α-cristobalite SiO2(101) with 4.9 single silanols per nm², reaction O-AlCl(OH)* + H2O → O-Al(OH)2* + HCl (co-reactant's ligand exchange; following O-H* + AlCl3 → O-AlCl2* + HCl and then O-AlCl2* + H2O → O-AlCl(OH)* + HCl; the grafted Al is bonded to one O and one OH of the surface), 1.63 nm² cell | rev-vdW-DF2//r²SCAN+rVV10 (remark: not checked against measurements) | E(pre-reaction complex) − E(surface) − E(gas-phase reactant) -0.92 eV | E_rxn (non-interacting reactants to non-interacting products) 0.32 eV | reaction energy ΔE from non-interacting reactants to adsorbed products, desorption not included -0.24 eV | energy required to desorb the gaseous product 0.56 eV